Computed values

Calculations on monoclinic strontium lanthanum protactinium arsenide (Sr<sub>2</sub>LaPaAs<sub>4</sub>) in P2/m with r²SCAN+rVV10 yield a minimum protactinium–arsenic bond distance d<sub>min</sub> of 2.84 angstrom, a minimum lanthanum–arsenic bond distance d<sub>min</sub> of 3.04 angstrom and a minimum strontium–arsenic bond distance d<sub>min</sub> of 3.10 angstrom.
With DFT-r2SCAN, we obtain for YCoNiP2 in I-4m2 a minimum cobalt–phosphorus bond distance d<sub>min</sub> of 2.26 angstrom, a minimum nickel–phosphorus bond distance d<sub>min</sub> of 2.26 angstrom and a minimum yttrium–phosphorus bond distance d<sub>min</sub> of 2.95 angstrom.
Calculations on orthorhombic intermetallic VFe<sub>2</sub>Rh<sub>5</sub> in Pbam with DFT-r2SCAN yield a minimum vanadium–rhodium bond distance d<sub>min</sub> of 2.43 angstrom and a minimum iron–rhodium bond distance d<sub>min</sub> of 2.54 angstrom.
Calculations on monoclinic C<sub>10</sub>H<sub>12</sub>CoN<sub>6</sub>O<sub>6</sub> in C2/c with r²SCAN+rVV10 yield a minimum oxygen–hydrogen bond distance d<sub>min</sub> of 0.99 angstrom, a minimum nitrogen–hydrogen bond distance d<sub>min</sub> of 1.01 angstrom, a minimum carbon–hydrogen bond distance d<sub>min</sub> of 1.08 angstrom, a minimum carbon–oxygen bond distance d<sub>min</sub> of 1.26 angstrom, a minimum carbon–nitrogen bond distance d<sub>min</sub> of 1.33 angstrom and a minimum cobalt–oxygen bond distance d<sub>min</sub> of 2.04 angstrom.
With r²SCAN+U, we obtain for trigonal potassium copper nickel fluoride (K<sub>3</sub>Cu<sub>2</sub>NiF<sub>9</sub>) in P-3m1 a minimum copper–fluorine bond distance d<sub>min</sub> of 2.00 angstrom, a minimum nickel–fluorine bond distance d<sub>min</sub> of 2.00 angstrom and a minimum potassium–fluorine bond distance d<sub>min</sub> of 2.83 angstrom.
Calculations on Cs2MgGeTe4 in I-42m with r²SCAN+rVV10 yield a minimum germanium–tellurium bond distance d<sub>min</sub> of 2.62 angstrom, a minimum magnesium–tellurium bond distance d<sub>min</sub> of 2.84 angstrom and a nearest-neighbour Cs–Cs distance of 3.65 angstrom.
Calculations on cubic intermetallic NbPtCuZn in F-43m with DFT-r2SCAN yield a minimum niobium–copper bond distance d<sub>min</sub> of 2.67 angstrom, a minimum niobium–platinum bond distance d<sub>min</sub> of 2.67 angstrom and a minimum platinum–zinc bond distance d<sub>min</sub> of 2.67 angstrom.
With DFT-r2SCAN, we obtain for tetragonal intermetallic TiNb<sub>2</sub>Ir in P4<sub>2</sub>/mmc a nearest-neighbour Nb–Nb distance of 2.54 angstrom, a nearest-neighbour Ti–Ti distance of 2.56 angstrom and a minimum niobium–iridium bond distance d<sub>min</sub> of 2.85 angstrom.
With DFT-r2SCAN, we obtain for monoclinic strontium indium tin oxide (Sr<sub>2</sub>InSnO<sub>6</sub>) in P2<sub>1</sub>/c a minimum tin–oxygen bond distance d<sub>min</sub> of 2.05 angstrom, a minimum indium–oxygen bond distance d<sub>min</sub> of 2.14 angstrom and a minimum strontium–oxygen bond distance d<sub>min</sub> of 2.52 angstrom.
Calculations on tetragonal intermetallic TiMnIrGa in I-4m2 with DFT-r2SCAN yield a minimum manganese–gallium bond distance d<sub>min</sub> of 2.66 angstrom, a minimum titanium–iridium bond distance d<sub>min</sub> of 2.66 angstrom and a minimum titanium–manganese bond distance d<sub>min</sub> of 2.66 angstrom.
With DFT-r2SCAN, we obtain for rhombohedral Gd2 O12 S3 in R-3c a minimum sulfur–oxygen bond distance d<sub>min</sub> of 1.47 angstrom and a minimum gadolinium–oxygen bond distance d<sub>min</sub> of 2.27 angstrom.
Calculations on cubic intermetallic HfCuAuZn in F-43m with DFT-r2SCAN yield a minimum copper–zinc bond distance d<sub>min</sub> of 2.75 angstrom, a minimum hafnium–gold bond distance d<sub>min</sub> of 2.75 angstrom and a minimum hafnium–copper bond distance d<sub>min</sub> of 2.75 angstrom.
With r²SCAN+U+rVV10, we obtain for monoclinic vanadium triiodide in C2/c a minimum vanadium–iodine bond distance d<sub>min</sub> of 2.73 angstrom.
Calculations on monoclinic C<sub>14</sub>H<sub>13</sub>NO in Pc with r²SCAN+rVV10 yield a minimum hydrogen–oxygen bond distance d<sub>min</sub> of 1.01 angstrom, a minimum hydrogen–nitrogen bond distance d<sub>min</sub> of 1.02 angstrom, a minimum carbon–hydrogen bond distance d<sub>min</sub> of 1.08 angstrom, a nearest-neighbour C–C distance of 1.35 angstrom and a minimum carbon–oxygen bond distance d<sub>min</sub> of 1.37 angstrom.
Calculations on orthorhombic gallium aluminum sulfide (GaAlS<sub>3</sub>) in Pnma with DFT-r2SCAN yield a minimum gallium–sulfur bond distance d<sub>min</sub> of 2.27 angstrom and a minimum aluminum–sulfur bond distance d<sub>min</sub> of 2.38 angstrom.
With DFT-r2SCAN, we obtain for rhombohedral cesium magnesium zinc fluoride (Cs<sub>2</sub>MgZnF<sub>6</sub>) in R-3m a minimum magnesium–fluorine bond distance d<sub>min</sub> of 2.03 angstrom, a minimum zinc–fluorine bond distance d<sub>min</sub> of 2.03 angstrom and a minimum cesium–fluorine bond distance d<sub>min</sub> of 2.96 angstrom.
Calculations on trigonal As2 O7 Tl4 in P-3m1 with DFT-r2SCAN yield a minimum arsenic–oxygen bond distance d<sub>min</sub> of 1.67 angstrom and a minimum thallium–oxygen bond distance d<sub>min</sub> of 2.48 angstrom.
With r²SCAN+rVV10, we obtain for monoclinic terbium erbium iodide (TbErI<sub>6</sub>) in C2 a minimum erbium–iodine bond distance d<sub>min</sub> of 2.99 angstrom and a minimum terbium–iodine bond distance d<sub>min</sub> of 3.03 angstrom.
With r²SCAN+U+rVV10, we obtain for Cr3H9S2O15 in P1 a minimum hydrogen–oxygen bond distance d<sub>min</sub> of 0.97 angstrom, a minimum sulfur–oxygen bond distance d<sub>min</sub> of 1.46 angstrom and a minimum chromium–oxygen bond distance d<sub>min</sub> of 1.94 angstrom.
Calculations on orthorhombic diniobium carbide in Pbcn with DFT-r2SCAN yield a minimum niobium–carbon bond distance d<sub>min</sub> of 2.18 angstrom.
Calculations on orthorhombic C<sub>12</sub>H<sub>12</sub>NaO<sub>12</sub>Yb in C222<sub>1</sub> with r²SCAN+rVV10 yield a minimum hydrogen–oxygen bond distance d<sub>min</sub> of 0.97 angstrom, a minimum hydrogen–carbon bond distance d<sub>min</sub> of 1.08 angstrom, a minimum carbon–oxygen bond distance d<sub>min</sub> of 1.25 angstrom, a nearest-neighbour C–C distance of 1.38 angstrom, a minimum ytterbium–oxygen bond distance d<sub>min</sub> of 2.25 angstrom and a minimum sodium–oxygen bond distance d<sub>min</sub> of 2.31 angstrom.
Calculations on AgSn4Se6 in Cm with r²SCAN+rVV10 yield a minimum tin–selenium bond distance d<sub>min</sub> of 2.60 angstrom, a minimum silver–selenium bond distance d<sub>min</sub> of 2.75 angstrom and a minimum silver–tin bond distance d<sub>min</sub> of 2.75 angstrom.
Calculations on orthorhombic intermetallic FeCo<sub>2</sub> in Cmmm with DFT-r2SCAN yield a nearest-neighbour Co–Co distance of 2.44 angstrom and a minimum iron–cobalt bond distance d<sub>min</sub> of 2.44 angstrom.
Calculations on monoclinic intermetallic AgAu<sub>2</sub>Zn<sub>4</sub> in P2<sub>1</sub>/m with DFT-r2SCAN yield a nearest-neighbour Zn–Zn distance of 2.45 angstrom, a minimum gold–zinc bond distance d<sub>min</sub> of 2.61 angstrom and a minimum silver–zinc bond distance d<sub>min</sub> of 2.64 angstrom.
Calculations on monoclinic intermetallic Zr<sub>5</sub>Zn in C2/m with DFT-r2SCAN yield a minimum zirconium–zinc bond distance d<sub>min</sub> of 2.97 angstrom and a nearest-neighbour Zr–Zr distance of 3.02 angstrom.
With r²SCAN+rVV10, we obtain for rhombohedral sodium protactinium plutonium selenide (Na<sub>3</sub>PaPu<sub>3</sub>Se<sub>8</sub>) in R-3m a minimum protactinium–selenium bond distance d<sub>min</sub> of 2.86 angstrom, a minimum plutonium–selenium bond distance d<sub>min</sub> of 2.92 angstrom and a minimum sodium–selenium bond distance d<sub>min</sub> of 3.02 angstrom.
With r²SCAN+rVV10, we obtain for rhombohedral barium palladium silicide (Ba<sub>2</sub>PdSi) in R3m a minimum palladium–silicon bond distance d<sub>min</sub> of 2.54 angstrom, a minimum barium–palladium bond distance d<sub>min</sub> of 3.31 angstrom and a minimum barium–silicon bond distance d<sub>min</sub> of 3.31 angstrom.
Calculations on orthorhombic intermetallic Ni<sub>5</sub>RhGa<sub>2</sub> in Pbam with DFT-r2SCAN yield a minimum nickel–gallium bond distance d<sub>min</sub> of 2.47 angstrom, a nearest-neighbour Ni–Ni distance of 2.49 angstrom and a minimum rhodium–gallium bond distance d<sub>min</sub> of 2.53 angstrom.
With DFT-r2SCAN, we obtain for Ca3Pa2PuP6 in C2/m a minimum protactinium–phosphorus bond distance d<sub>min</sub> of 2.78 angstrom, a minimum plutonium–phosphorus bond distance d<sub>min</sub> of 2.87 angstrom and a minimum calcium–phosphorus bond distance d<sub>min</sub> of 2.90 angstrom.
With DFT-r2SCAN, we obtain for tetragonal intermetallic Ca<sub>2</sub>Cu<sub>3</sub>AuSn<sub>4</sub> in P-4m2 a minimum copper–tin bond distance d<sub>min</sub> of 2.51 angstrom, a minimum gold–tin bond distance d<sub>min</sub> of 2.69 angstrom and a minimum calcium–tin bond distance d<sub>min</sub> of 3.35 angstrom.
With DFT-r2SCAN, we obtain for tetragonal intermetallic CrFe<sub>3</sub>Pd<sub>12</sub> in P4/mmm a minimum iron–palladium bond distance d<sub>min</sub> of 2.69 angstrom, a nearest-neighbour Pd–Pd distance of 2.71 angstrom and a minimum chromium–palladium bond distance d<sub>min</sub> of 2.74 angstrom.
Calculations on monoclinic sodium silver mercury chloride (Na<sub>2</sub>Ag<sub>2</sub>HgCl<sub>6</sub>) in C2/m with r²SCAN+rVV10 yield a minimum mercury–chlorine bond distance d<sub>min</sub> of 2.60 angstrom, a minimum silver–chlorine bond distance d<sub>min</sub> of 2.68 angstrom and a minimum sodium–chlorine bond distance d<sub>min</sub> of 2.75 angstrom.